Calculated properties

When monoclinic BiHf2Sb5 (#8) is calculated with SCAN (remark: doubtful: it includes the strain energy of another functional's geometry), the ΔH_mix relative to HfBi3 (Cmcm) and HfSb3 (Cmcm) is 11.71 meV atom⁻¹.
We ran r2SCAN on rhombohedral B12PSb (#160) and found that its conduction-band effective mass is 0.33 m_e.
We ran PBEsol on tetragonal HfMn2Ru2Ti2Zr (#115) and found that its total magnetic moment per atom is 0.1 Bohr magnetons per atom.
We ran r2SCAN+SOC on monoclinic Al4Ca2LaSi4Y (#12) and found that its DOS near E_F (about ±0.4 eV) is 0.382 states/eV per atom and its ΔH_mix relative to CaLaAl2Si2 (P-3m1) and CaYAl2Si2 (P-3m1) is 6.121 meV atom⁻¹.
We ran r2SCAN+SOC on the neutral H interstitial in monoclinic C3Ta2Zr (#15) (36 atoms per supercell) and found that its DOS near E_F (about ±0.4 eV) is 0.263 states/eV per atom.
When a tetragonal Ni2SnY2(100) slab (#127) (thickness t = 10.9 Å) is calculated with PBEsol, the E_surf is 1.5 J m⁻².
When Al substituting for Au in Au (Im-3m) (1 in 32) is calculated with r2SCAN, the a-axis lattice constant is 3.272 Å, the mean dopant-site bond length (CN = 8) is 2.708 Å and the change in average atomic volume is -0.562 %.
When the (100) surface of Nb2WSi2 (P4/mbm) (6.6 Å film) is calculated with HSE12s (remark: doubtful: it includes the strain energy of another functional's geometry), the E_surf is 2.7 J m⁻².
When the neutral H interstitial in orthorhombic Al2In5N2P5 (#44) (28 atoms per supercell) is calculated with r2SCAN+D4, the calculated widest DOS gap near the Fermi level E_F is 0.406 eV and the calculated E_gap (HOMO-LUMO) is 0.000 eV.
When N substituting for S in ZrS (P4/nmm) (1 in 16) is calculated with r2SCAN, the a-axis lattice constant is 3.590 Å, the c is 5.497 Å, the mean dopant-site bond length (CN = 6) is 2.327 Å and the change in average atomic volume is -1.579 %.
We ran MACE-MPA-0 (machine-learned potential) on tetragonal Al5Co4Ir (#123) and found that its average volume per atom is 12 Å³ per atom.
We ran vdW-DF2 on a neutral vacant Hf site (site 2 of 2) in rhombohedral Hf5N6Ti (#155) (48 atoms per supercell) and found that its DOS near E_F (about ±0.4 eV) is 0.298 states/eV per atom.
We ran r2SCAN on the (001) surface of Pd2Te (I4/mmm) (16.5 Å film) and found that its DOS near E_F (about ±0.2 eV) is 0.523 states/eV per atom.
When monoclinic AlAs5In4 (#8) is calculated with HSE06, the calculated widest DOS gap near the Fermi level E_F is 0.803 eV and the calculated E_gap (HOMO-LUMO) is 0.803 eV.
When tetragonal AuPdPt4 (#123) is calculated with PET-MAD-S 1.6 (machine-learned potential), the elastic tensor component C44 is 39.17 GPa, the Poisson's ratio from the Hill-averaged bulk and shear moduli is 0.411, the polycrystalline longitudinal elastic wave velocity v_l is 3.538 km s⁻¹, the polycrystalline transverse sound velocity is 1.375 km s⁻¹ and the Debye temperature derived from elastic moduli is 185.5 K.
When an orthorhombic BiInSe3(100) slab (#62) (thickness t = 9.8 Å) is calculated with r2SCAN, the CBM depth below vacuum is 5.2 eV.
When monoclinic Hf3In5Zn2Zr (#6) is calculated with PBEsol, the enthalpy of formation is -0.3 eV/atom.
When a tetragonal CuSn4Ti(101) slab (#124) (thickness t = 8.4 Å) is calculated with r2SCAN, the work function φ is 4.2 eV.
We ran PBEsol on the neutral H interstitial in rhombohedral IrMgO6Zn2 (#146) (40 atoms per supercell) and found that its DOS near E_F (about ±0.4 eV) is 0.524 states/eV per atom.
We ran LDA on neutral Te on the Mo site in rhombohedral MoS3TeW (#160) (54 atoms per supercell) (remark: doubtful: the moment doesn't fit the electron count, so bands are partly filled on this k-mesh) and found that its total spin moment per cell is 1.534 μ_B and its maximum spin magnetic moment on a single atom is 0.183 μ_B.
We ran r2SCAN on a tetragonal SbTi3(101) slab (#140) (thickness t = 9.3 Å) and found that its work function φ is 3.6 eV.
When VAgAl2 (P4/mmm) is calculated with PBEsol, the DOS near E_F (about ±0.2 eV) is 0.408 states/eV per atom, the average v_F is 4.142 10⁵ m/s, the polycrystalline shear modulus in the Voigt-Reuss-Hill approximation is 57.30 GPa, the Hill-averaged Young's modulus is 149.9 GPa, the elastic tensor component C11 is 273.6 GPa and the elastic tensor component C12 is 35.50 GPa.
We ran TASK on an Ag-for-Ir substitution (site 1 of 3) in orthorhombic Ir5Ta3 (#65) (1 of 20 replaced) and found that its DOS near E_F (about ±0.4 eV) is 0.592 states/eV per atom.
We ran rev-vdW-DF2 on a rhombohedral MoTa7(11-20) slab (#166) (thickness t = 11.5 Å) and found that its DOS near E_F (about ±0.2 eV) is 1.176 states/eV per atom.
When a triclinic As4B2GaIn(010) slab (#1) (thickness t = 3.7 Å) is calculated with HSE06, the average nearest-neighbor distance is 2.124 Å, the slab thickness between the outermost nuclei is 2.994 Å and the minimum interatomic distance is 1.976 Å.
When tetragonal PtTa2 (#140) is calculated with EAM (force field), the compression modulus is 195 GPa.
We ran PBEsol on a (11-20) film of SrNiSi2 (about 10 Å thick (on the ordered crystal's own axes)) and found that its work function φ is 3.4 eV.
When a P-for-Se substitution in trigonal FeHf6Se2 (#157) (1 of 6 replaced) is calculated with PBEsol, the DOS near E_F (about ±0.4 eV) is 0.674 states/eV per atom.
We ran BEEF-vdW on a tetragonal Ga2V3(100) slab (#127) (thickness t = 13.0 Å) and found that its work function φ is 4.5 eV.
We ran vdW-DF on a rhombohedral IrNi(10-10) slab (#166) (thickness t = 6.1 Å) (remark: doubtful: it includes the strain energy of another functional's geometry) and found that its E_surf is 2.6 J m⁻².
We ran HSE06 on hexagonal O3Tb2 and found that its total magnetic moment per atom is 2.4 Bohr magnetons per atom.
We ran r2SCAN on a neutral vacant As site (site 2 of 4) in orthorhombic AlAs4Ga5Sb2 (#25) (24 atoms per supercell) and found that its average outward displacement of the defect's nearest neighbors is -0.153 Å and its maximum atomic displacement in the host lattice is 1.033 Å.